Simulation summary

compound	space group	case	theory	result
ordered Sc0.5In0.5N	Cm	under uniaxial strain of -1.2% in the [100] direction	DFT-PBE	computed band gap 0.94 eV
B4P2AsSb	Cm	-	MACE-MPA-0 (machine-learned potential)	lowest optical phonon at the zone centre (negative if imaginary) 109.9 cm⁻¹
EuNdSi9	Pmmn	-	PBE+U	volume 19.5 Å³/atom
Mg2LiIr3In2	P-4m2	fixed Mg2LiNi3In2 cell	optB88-vdW	density of states at the Fermi level 0.252 states/eV per atom